Computed values

Ca4PbO5 (I4) was studied in HSE, where its ΔE_f equals -2.54 eV atom⁻¹.